DFT (r2SCAN) run on TaNbVMo (F-43m) finished: theoretical E_gap = 0.00 eV
DFT (r2SCAN) run on BiO6SnTa (P-31c) finished: Bi 6s electron count per atom (filled states) = 1.8, barycentre of the filled part of the Bi 6s band referenced to the valence band edge Ev = -8.52 eV, Bi 6p electron count per atom (filled states) = 1.2, barycentre of the filled part of the Bi 6p band referenced to the valence band edge Ev = -4.32 eV, Sn 5s electron count per atom (filled states) = 0.6, barycentre of the filled part of the Sn 5s band referenced to the valence band edge Ev = -6.99 eV
r²SCAN+rVV10 run on C12H22O6Zn (P-1) finished: me* (DOS) = 4.3 m0, 300 K effective density of conduction-band states NC = 2.2e+20 cm^-3, splitting between the lowest and second-lowest conduction bands = 0.03 eV, hole effective mass mh* = 15 m0, hole density-of-states effective mass = 13 m0, effective DOS Nv (T = 300 K) = 1.2e+21 cm^-3
DFT (r2SCAN) run on NiPt (P2/m) finished: magnetic moment per atom = 0.00 Bohr magnetons per atom [measured: NiPt (disordered, Fm-3m): saturation moment per atom 0.25 μB (disordered, vibrating sample magnetometer)]
r²SCAN+rVV10 run on Br15NiZr6 (Im-3m) finished: Ni 3d electron count per atom (filled states) = 8.6, occupied Ni 3d band centre relative to EF = -3.46 eV, Zr 4d electron count per atom (filled states) = 2.8, occupied Zr 4d band centre relative to EF = -3.82 eV, Br 4p electron count per atom (filled states) = 5.3, occupied Br 4p band centre relative to EF = -4.44 eV
DFT (r2SCAN) run on Sr2NI (R-3m) finished: Eg (r2SCAN, no SOC) = 2.23 eV
DFT (r2SCAN) run on Au2PtSr3 (Cmmm) finished: real dielectric function ε1(633 nm) = 1.7, ε2 at 633 nm = 12
DFT (r2SCAN) run on rock-salt tin monoarsenide finished: R at λ = 450 nm = 77 %, R at λ = 550 nm = 77 %, R at λ = 633 nm = 75 %, R at λ = 650 nm = 73 %
r²SCAN+U+rVV10 shifted to the HSE06 gap run on CoUI6 (P-1) finished: theoretical energy difference ΔE (absorption onset minus band gap) = 0.20 eV, threshold energy for direct absorption of 10 per micrometer = 3.73 eV, coefficient of direct absorption for 589 nm light = 0.00 per μm, photovoltaic efficiency limit of a 0.5 μm film from direct optical transitions = 5.6 %
hybrid DFT (HSE06) run on Br7Pu2Rb (Cmmm) finished: theoretical smallest direct gap = 3.01 eV
DFT (r2SCAN) run on C2TiV (R-3m) finished: L* (CIELAB colour) = 74, redness (a*) = 0.00, yellowness (b*) = -7, CIELAB chroma = 7
DFT (r2SCAN) run on Sc3AuAl3Si2 (P-62m) finished: ⟨ε2^inter⟩ (800–2500 nm) = 28
hybrid DFT (HSE06) run on CsTlSiTe2S (C2/m) finished: theoretical E_gap = 2.35 eV
r²SCAN+rVV10 run on C10H8F6N8O (Cc) finished: ⟨V_Bader⟩(C) = 6.4 Å³, ⟨V_Bader⟩(H) = 4.4 Å³, ⟨V_Bader⟩(O) = 17.3 Å³, ⟨V_Bader⟩(N) = 14.1 Å³, ⟨V_Bader⟩(F) = 15.1 Å³
hybrid DFT (HSE06) run on K3Mo2NaO8 (C2/c) finished: theoretical smallest direct gap = 6.00 eV, theoretical SOC-corrected band gap = 5.98 eV
DFT (r2SCAN) run on Ag5Al4Ba2Ga (Amm2) finished: ΔHf = -0.32 eV per atom